MoBr4 + BCl3 → MoBr3Cl + BBrCl2 (gas-phase ligand exchange) by ωB97M-V//ωB97X-D3(BJ) → Eckart κ(T) for the highest transition state at T = 100 °C 1, Eckart κ(T) for the highest transition state at T = 200 °C 1, Eckart κ(T) for the highest transition state at T = 300 °C 1, Eckart κ(T) for the highest transition state at T = 400 °C 1